First-principles data

With r²SCAN, we obtain for MnPtSi in Pnma a formation energy of -0.67 eV/atom.
Calculations on Ba$_2$AsAt in R$\bar{3}$m, No. 166 with r2SCAN+rVV10 yield a formation energy of -1.66 eV/atom.
Calculations on InCdRbI$_4$ in P2$_1$/m, No. 11 with r2SCAN+rVV10 yield a formation energy of -0.92 eV/atom.
With r2SCAN+rVV10, we obtain for TcAg$_2$Cl$_4$F$_2$ in C2/m, No. 12 a formation energy of -1.19 eV/atom.
With r²SCAN, we obtain for AgPt$_2$Ca$_3$ in Cmmm, No. 65 a formation energy of -0.74 eV/atom.
With r²SCAN, we obtain for CeLaSi in I4/mmm, No. 139 a formation energy of -0.61 eV/atom.
Calculations on InSrNaCl$_6$ in P$\bar{3}$1c, No. 163 with r2SCAN+rVV10 yield a formation energy of -2.07 eV/atom.
Calculations on Na$_2$GeS$_3$ in P2$_1$/c, No. 14 with r²SCAN yield a formation energy of -1.00 eV/atom.
With r²SCAN, we obtain for Li3Tb2YS6 in C2/m a formation energy of -2.12 eV/atom.
With r2SCAN+rVV10, we obtain for Sn$_2$Na$_3$Cl$_7$ in Cmc2$_1$, No. 36 a formation energy of -1.64 eV/atom.
Calculations on TcClF3 in Cmmm with r2SCAN+rVV10 yield a formation energy of -1.96 eV/atom.
Calculations on RbB$_3$O$_5$ in P2$_1$2$_1$2$_1$, No. 19 with r²SCAN yield a formation energy of -2.58 eV/atom.
Calculations on ZnPdF4 in I-4 with r²SCAN yield a formation energy of -1.88 eV/atom.
With r2SCAN+rVV10, we obtain for RhCaBa$_2$ in Immm, No. 71 a formation energy of -0.20 eV/atom.
With r²SCAN, we obtain for SnY$_6$Si$_2$ in Immm, No. 71 a formation energy of -0.68 eV/atom.
Calculations on MnSb$_2$N$_4$H$_8$S$_4$ in C2/c, No. 15 with r2SCAN+rVV10 yield a formation energy of -0.30 eV/atom.
Calculations on DyCo6Ge6 in P6/mmm with r²SCAN yield a formation energy of -0.20 eV/atom.
Calculations on PtNiTi$_2$ in P4/mmm, No. 123 with r²SCAN yield a formation energy of -0.67 eV/atom.
Calculations on Sr4Mg in I4/mmm with r²SCAN yield a formation energy of -0.01 eV/atom.
Calculations on AcCo$_3$K$_2$F$_{12}$ in R$\bar{3}$, No. 148 with r2SCAN+U yield a formation energy of -2.94 eV/atom.
Calculations on VPtTe$_4$ in P2/m, No. 10 with r2SCAN+rVV10 yield a formation energy of -0.40 eV/atom.
Calculations on Al$_4$Ir$_5$Ta in P4/mmm, No. 123 with r²SCAN yield a formation energy of -0.99 eV/atom.
Calculations on CrCaF$_5$ in P2$_1$/c, No. 14 with r2SCAN+U yield a formation energy of -3.56 eV/atom.
With r²SCAN, we obtain for SnRh$_6$Sc$_5$ in Immm, No. 71 a formation energy of -1.02 eV/atom.
With r²SCAN, we obtain for InPd$_4$Sr$_2$Ge$_3$ in P$\bar{4}$m2, No. 115 a formation energy of -0.71 eV/atom.
Calculations on GaNiLaN in P4/nmm, No. 129 with r²SCAN yield a formation energy of -0.92 eV/atom.
With r²SCAN, we obtain for Li$_5$NaCl$_6$ in C2/m, No. 12 a formation energy of -2.06 eV/atom.
Calculations on Cr$_4$AlTe$_8$ in F$\bar{4}$3m, No. 216 with r2SCAN+rVV10 yield a formation energy of -0.44 eV/atom.
With r²SCAN, we obtain for Rh$_6$NiFe$_3$ in P2$_1$/m, No. 11 a formation energy of -0.08 eV/atom.
Calculations on Fe$_2$AgBr$_8$ in C2/m, No. 12 with r2SCAN+U+rVV10 yield a formation energy of -0.50 eV/atom.
Calculations on Pt$_5$Ni$_7$ in C222, No. 21 with r²SCAN yield a formation energy of -0.08 eV/atom.
With r²SCAN, we obtain for NaHf2(AsO4)3 in R-3c a formation energy of -2.29 eV/atom.